{"formula": "B2 O9 S2", "sg": "C2, #5", "case": "freestanding sheet, number of layers: 3", "xc": "r²SCAN+D4", "EA [eV]": 2.07}
{"formula": "Cu2 S3 Si1", "sg": "Cmc21, #36", "case": "(1 0 0) facet, d_slab = 5.4 Å", "xc": "LDA", "EA [eV]": 3.91}
{"formula": "Cd1 Pb2 S3", "sg": "Cmcm, #63", "case": "(0 0 1) facet, d_slab = 5.8 Å", "xc": "HSE12", "EA [eV]": 2.71}
{"formula": "S2 Se2 Sn1 Zr1", "sg": "C2/m, #12", "case": "freestanding sheet, number of layers: 3", "xc": "r²SCAN+D3(BJ)", "EA [eV]": 6.21}
{"formula": "TlCO2H", "case": "slab cut parallel to the (001) plane, roughly 9 angstroms thick", "xc": "r2SCAN", "EA [eV]": 3.11}
{"formula": "InBiTe2", "sg": "R-3m", "case": "(11-20) surface, 9.0 Å film", "xc": "vdW-DF-cx", "EA [eV]": 4.01}
{"formula": "PdZnF6", "sg": "R-3", "case": "(11-20) surface, 5.0 Å film", "xc": "r²SCAN+D3(BJ)", "EA [eV]": 7.19}
{"formula": "Br2 Pb3 S2", "sg": "C2/m, #12", "case": "(1 1 0) facet, d_slab = 8.0 Å", "xc": "PBEsol", "EA [eV]": 3.53}